Calculated properties

* amorphous InGaZnO4 of low density (4.75 g/cm³), H atom (neighbours In at 2.30 Å (which has 5 O); nearest O at 2.24 and 2.29 Å) with the most spin in its sphere at interstitial H (charge 0; as H on metal; nearest metals In at 2.3 Å, In at 2.5 Å, In at 2.6 Å, Ga at 2.7 Å and In at 2.8 Å): HSE06 on r2SCAN geometries (remark: a learned potential made the glass; the structure isn't a minimum in HSE06; this form is never the stable one in HSE06) isotropic hyperfine constant A_iso of ¹H 1178 MHz, principal value of A(¹H) with the smallest magnitude 1173 MHz, intermediate-magnitude principal value of the ¹H hyperfine tensor 1179 MHz, ¹H A-tensor principal value (largest by absolute value) 1181 MHz